{"compound": "Ba5SrSi2O10", "space_group": "Fmm2", "method": "r²SCAN", "calculated bandgap energy [eV]": 4.01}
{"compound": "Cs2MgPb4", "space_group": "Imm2", "method": "PBE", "theoretical density [g/cm3]": 5.00, "formation energy ΔEcp relative to the most competing phases [meV per atom]": 55, "cohesive energy Ec [eV atom⁻¹]": 2.24}
{"compound": "LaPtSn", "space_group": "P-62m", "method": "PBE", "ΔEf [eV atom⁻¹]": -1.07}
{"compound": "Ag2SnTe2Se", "space_group": "Cm", "method": "HSE06", "calculated bandgap energy [eV]": 0.24}
{"compound": "Li3CaAsTe", "space_group": "Pmc2_1", "method": "HSE06", "calculated bandgap energy [eV]": 2.34}
{"compound": "Ti5Ga3", "space_group": "P63/mcm", "method": "PBE", "total magnetic moment per atom [Bohr magnetons per atom]": 0.00}
{"compound": "LaTaON2", "space_group": "Ima2", "method": "r²SCAN+D4", "total magnetic moment per atom [Bohr magnetons per atom]": 0.00}
{"compound": "K4AlCr2F12", "space_group": "P4_2/mmc", "method": "r²SCAN+U", "ΔEf [eV atom⁻¹]": -3.19}
{"compound": "CoAlBO4", "space_group": "I-4", "system": "double counting: following, kelvin: 600", "method": "PBEsol+DMFT at 600 K, paramagnetic", "DMFT band gap in the paramagnetic phase [eV]": 5.1, "largest long-lived local moment of the paramagnet along a single axis from dynamical mean-field theory [μ_B]": 2.9, "highest DMFT-calculated instantaneous local moment along the quantization axis [μ_B]": 2.90}
{"compound": "ScPd2", "space_group": "Immm", "method": "r²SCAN", "bulk modulus B [GPa]": 134}
{"compound": "NaTl2FeCl6", "space_group": "Fm-3m", "method": "r²SCAN+rVV10", "total magnetic moment per atom [Bohr magnetons per atom]": 0.00}
{"compound": "Ru2Br3Cl12", "space_group": "P-1", "method": "r²SCAN+rVV10", "volume per atom [Å³ per atom]": 27.9}
{"compound": "Cs3RbNi4O8", "space_group": "Cm", "method": "r²SCAN", "ΔEf [eV atom⁻¹]": -1.25}
{"compound": "CaCoPH", "space_group": "P4/nmm", "method": "r²SCAN", "volume per atom [Å³ per atom]": 13.9}
{"compound": "RaCa(CO3)F2", "space_group": "P6_3/mmc", "method": "PBEsol", "ΔEf [eV atom⁻¹]": -2.89}
{"compound": "Na(O2)2", "space_group": "C2/m", "method": "HSE06", "largest atomic magnetic moment [μ_B]": 0.44, "magnetisation μ0M [T]": 0.00, "energetic preference for ferromagnetism over the lowest-lying alternative ordering [meV per magnetic atom]": -60}
{"compound": "VOBr", "space_group": "R-3", "method": "PBE", "theoretical density [g/cm3]": 3.73, "formation energy ΔEcp relative to the most competing phases [meV per atom]": 239, "cohesive energy Ec [eV atom⁻¹]": 4.72, "measured": "VOBr (Pmmn): density 4.53 g/cm³ (X-ray density)"}
{"compound": "MoMn2Ga2", "space_group": "I4/mmm", "method": "r²SCAN", "ΔEf [eV atom⁻¹]": -0.01}
{"compound": "Ca2InGa2", "space_group": "P4/mbm", "method": "PBE", "calculated bandgap energy [eV]": 0.00}
{"compound": "MgScAlS4", "space_group": "I-4", "method": "PBE", "ΔEf [eV atom⁻¹]": -1.37}
{"compound": "NaBa2Lu5O10", "space_group": "P21/c", "method": "HSE06", "theoretical density [g/cm3]": 8.38, "formation energy ΔEcp relative to the most competing phases [meV per atom]": 53}
{"compound": "TlPbCl3", "space_group": "Cmcm", "method": "HSE06", "calculated bandgap energy [eV]": 3.61}
{"compound": "Zr9Be8Si4Te3", "space_group": "P-62m", "method": "r²SCAN", "theoretical density [g/cm3]": 5.74, "formation energy ΔEcp relative to the most competing phases [meV per atom]": -21, "cohesive energy Ec [eV atom⁻¹]": 5.21}
{"compound": "hexagonal LiZnSb", "space_group": "P6_3mc", "method": "HSE06", "calculated bandgap energy [eV]": 1.03}